DFT results

Compound  Symmetry  Case  Method  Result
CuAl  I4_1/amd, No. 141  -  HSE06  density of electronic states g(E) within roughly 0.2 eV on either side of the Fermi level 0.289 states/eV per atom; average Fermi velocity 10.25 10⁵ m/s
AlIn3N2As2  C2, No. 5  -  HSE06  calculated E_g (direct) 0.705 eV
Co2ZrP2  P-3m1, No. 164  +3% strain applied along the [11-20] axis  PBEsol+DMFT  long-time d-shell moment in the paramagnet (maximum over sites) 0.136 μ_B; highest instantaneous on-site magnetic moment of the d electrons 1.388 μ_B; QP mass enhancement 1.238
PtIrW2  I4/mmm, No. 139  -  PET-OMat-S (machine-learned potential)  cell volume per atom 15 A^3/atom